Simulation summary

tetragonal InYSn2 in P4/mmm was studied in SCAN, where its electronic density of states near the Fermi level (within about 0.2 eV) equals 0.388 states/eV per atom.
Within GGA-PBEsol, cubic EuMgZnAl in F-43m (at p = 1.5 GPa) is found to have an electronic density of states near the Fermi level (within about 0.2 eV) of 0.801 states/eV per atom, a ⟨vF⟩ of 3.378 10⁵ m/s, a spin polarisation in the vicinity of the Fermi level of 54.53 % and a maximum site-projected spin moment of 6.477 μB.
A15 Mo3Sn in Pm-3n (+1.6% biaxial (110) strain at constant perpendicular cell length) was studied in GGA-PBEsol, where its electronic density of states near the Fermi level (within about 0.2 eV) equals 0.617 states/eV per atom, its E(ε) − E(0) equals 13.42 meV per atom and its average of the two in-plane principal stresses (tension taken as positive) equals 7.953 GPa.
orthorhombic ZrInSn in Cmcm was studied in GGA-PBEsol, where its electronic density of states near the Fermi level (within about 0.2 eV) equals 0.502 states/eV per atom, its G_Hill equals 55.74 GPa, its isotropic Young's modulus in the Voigt–Reuss–Hill (VRH) scheme equals 139.6 GPa, its Poisson's ratio (Hill) equals 0.252, its longitudinal wave velocity of the polycrystalline aggregate equals 4.545 km s⁻¹ and its aggregate shear-wave velocity VS equals 2.616 km s⁻¹.
Within r²SCAN, monoclinic Ba2N2H in C2/c (+2% biaxial (001) strain at constant perpendicular cell length) is found to have an electronic density of states near the Fermi level (within about 0.2 eV) of 0.413 states/eV per atom, an E(ε) − E(0) of 3.329 meV per atom and an average of the two in-plane principal stresses (tension taken as positive) of 1.171 GPa.
hexagonal W3N in P6322 was studied in WC, where its electronic density of states near the Fermi level (within about 0.2 eV) equals 0.535 states/eV per atom.
Within HSE, tetragonal Hf2PdAu3 in P4mm is found to have an electronic density of states near the Fermi level (within about 0.2 eV) of 0.204 states/eV per atom.
MoSi2-type Ti2Pd in I4/mmm was studied in r2SCAN+D3(BJ), where its electronic density of states near the Fermi level (within about 0.2 eV) equals 0.563 states/eV per atom and its ⟨vF⟩ equals 4.550 10⁵ m/s.
orthorhombic Au3Cu in Cmmm was studied in HSE03, where its electronic density of states near the Fermi level (within about 0.2 eV) equals 0.260 states/eV per atom and its ⟨vF⟩ equals 12.13 10⁵ m/s.
Within HSE, tetragonal Pd2Ni in I4/mmm (uniaxial strain ε = +3% along [001]) is found to have an electronic density of states near the Fermi level (within about 0.2 eV) of 0.297 states/eV per atom, a spin polarisation in the vicinity of the Fermi level of -31.76 %, a maximum site-projected spin moment of 1.368 μB, an E(ε) − E(0) of 4.758 meV per atom and a stress along the uniaxial loading direction (positive for tension) of 3.981 GPa.
tetragonal TiGeSi in P4/mmm was studied in vdW-DF2, where its electronic density of states near the Fermi level (within about 0.2 eV) equals 1.001 states/eV per atom.
VTaCO in P-6m2 was studied in BLYP, where its electronic density of states near the Fermi level (within about 0.2 eV) equals 0.752 states/eV per atom and its ⟨vF⟩ equals 2.796 10⁵ m/s.